Simulation summary

a-SiO2 slab with 4.1 surface OH per nm², reaction O-H* + Ru(tmm)(CO)3 → O-Ru(CO)3(tmm·H)* (Ru(tmm)(CO)3 = tricarbonyl(trimethylenemethane)ruthenium) at a full inhibitor layer of trimethoxy(phenyl)silane (bound by SiPh(OMe)3 + H* → SiC8H11O2* + CH4O; 2.1 per nm²), A = 1.45 nm², P = 10 Pa | transition-state theory on ωB97M-V//r2SCAN+rVV10 (remark: not checked against measurements; one patch of a glass that a learned potential made; the product can fall back, so it assumes a further step that takes 1 s; the slab has a lower form; with estimated vibrations) | log10(r_net / s⁻¹) per site at 150 °C, competing reactions neglected: -13.2 | log10(r_net / s⁻¹) per site at 250 °C, competing reactions neglected: -13.4 | log10(r_net / s⁻¹) per site at 350 °C, competing reactions neglected: -13.5
a-Al2O3 slab with 7.2 surface OH per nm², reaction [C2H3O2]* + AlMe2(OiPr) → Me* + [C2H3O2]AlMe(OiPr)* (AlMe2(OiPr) = isopropoxodimethylaluminium) at a full inhibitor layer of acetic acid (bound by AcOH + OH* → C2H3O2* + H2O; 5.4 per nm²), less one molecule per cell,, A = 1.11 nm², P = 10 Pa | transition-state theory on optB88-vdW//r2SCAN+rVV10 (remark: not checked against measurements; an unconfirmed saddle; one patch of a glass that a learned potential made; the product can fall back, so it assumes a further step that takes 1 s; the reference layer relaxed to a lower form; the slab has a lower form; with estimated vibrations) | log10(r_net / s⁻¹) per site at 150 °C, competing reactions neglected: -13.5 | log10(r_net / s⁻¹) per site at 250 °C, competing reactions neglected: -12.2 | log10(r_net / s⁻¹) per site at 350 °C, competing reactions neglected: -13.0
a-HfO2 slab with 6.7 surface OH per nm², reaction [C5H7O2]* + HfI4 → I* + [C5H7O2]HfI3* at a full inhibitor layer of acetylacetone (enol) (bound by Hacac + OH* → C5H7O2* + H2O; 3.3 per nm²), less one molecule per cell,, A = 1.19 nm², P = 10 Pa | transition-state theory on optB88-vdW//r2SCAN+rVV10 (remark: not checked against measurements; from a constrained structure, not a true saddle; one patch of a glass that a learned potential made; the constraint may raise the top; the product can fall back, so it assumes a further step that takes 1 s; with estimated vibrations) | log10(r_net / s⁻¹) per site at 150 °C, competing reactions neglected: -16.1 | log10(r_net / s⁻¹) per site at 250 °C, competing reactions neglected: -14.9 | log10(r_net / s⁻¹) per site at 350 °C, competing reactions neglected: -14.9
amorphous Si3N4 film surface with NH2 and NH site densities of 4.3 and 4.3 nm⁻², respectively, reaction N-H* + AlEt3 → N-AlEt2* + C2H6 (AlEt3 = triethylaluminium), A = 1.16 nm², P = 10 Pa | transition-state theory on r2SCAN+rVV10 (remark: this method missed its lab check on sticking probabilities; its edge-sharing tetrahedra may be unusually reactive; one patch of a glass that a learned potential made; the slab has a lower form) | log10(r_net / s⁻¹) per site at 150 °C, competing reactions neglected: 2.1 | log10(r_net / s⁻¹) per site at 250 °C, competing reactions neglected: 3.8 | log10(r_net / s⁻¹) per site at 350 °C, competing reactions neglected: 3.7 | log10(r_net / s⁻¹) per site at 450 °C, competing reactions neglected: 2.9
bare W(110) surface, reaction Ru(EtCp)2 → C14H17Ru* + H* (by C-H scission; Ru(EtCp)2 = bis(ethylcyclopentadienyl)ruthenium) at a full inhibitor layer of aniline (bound by aniline → C6H6N* + ½ H2; 2.0 per nm²), less one molecule per cell,, A = 1.48 nm², P = 10 Pa | transition-state theory on r2SCAN+rVV10 (remark: not checked against measurements; with estimated vibrations) | log10(r_net / s⁻¹) per site at 150 °C, competing reactions neglected: 4.2 | log10(r_net / s⁻¹) per site at 250 °C, competing reactions neglected: 4.1 | log10(r_net / s⁻¹) per site at 350 °C, competing reactions neglected: 4.1
bare Ru(0001), reaction triazole → C2H2N3* + H* (by N-H scission; triazole = 1,2,4-triazole), 1.01 nm² cell, gas at 10 Pa | transition-state theory on rev-vdW-DF2//r2SCAN+rVV10 (remark: this method missed its lab check on sticking probabilities; with estimated vibrations) | log10(r_net / s⁻¹) per site at 150 °C, competing reactions neglected: 4.5 | log10(r_net / s⁻¹) per site at 250 °C, competing reactions neglected: 4.4 | log10(r_net / s⁻¹) per site at 350 °C, competing reactions neglected: 4.4 | log10(r_net / s⁻¹) per site at 450 °C, competing reactions neglected: 4.4
wurtzite ZnO(0001) surface hydroxylated with 5.6 OH/nm² at bridging sites, reaction O-H* + RuO4 → O-RuO3(OH)*, A = 1.08 nm², P = 10 Pa | transition-state theory on HSE06-D3(BJ)//r2SCAN+rVV10 (remark: r2SCAN+rVV10 missed its lab check on sticking probabilities; a higher saddle may lie on the way; includes a rearrangement of the surface; its electronic state is in doubt; other bonds change too; the path was followed in a higher electronic state; the polar slab has an unscreened field; the product can fall back, so it assumes a further step that takes 1 s) | log10(r_net / s⁻¹) per site at 150 °C, competing reactions neglected: -3.0 | log10(r_net / s⁻¹) per site at 250 °C, competing reactions neglected: -4.8 | log10(r_net / s⁻¹) per site at 350 °C, competing reactions neglected: -6.0 | log10(r_net / s⁻¹) per site at 450 °C, competing reactions neglected: -6.9
Si(110) slab with one H adsorbed on each Si atom of the top layer, reaction Si-H* + Si2H6 → Si-SiH3* + SiH4, A = 1.25 nm², P = 10 Pa | transition-state theory on ωB97M-V//r2SCAN+rVV10 (remark: r2SCAN+rVV10 missed its lab check on sticking probabilities) | log10(r_net / s⁻¹) per site at 150 °C, competing reactions neglected: -28.1 | log10(r_net / s⁻¹) per site at 250 °C, competing reactions neglected: -22.6 | log10(r_net / s⁻¹) per site at 350 °C, competing reactions neglected: -18.8 | log10(r_net / s⁻¹) per site at 450 °C, competing reactions neglected: -16.1